First-principles data

r2SCAN, initial state alone gives CaY2PtAs3 (P63/mmc, hexagonal) (element: As) a mean initial-state As 3d5/2 core-level binding energy of 39.23 eV and a span of 3d5/2 core-level energies over all arsenic sites without final-state effects of 1.81 eV.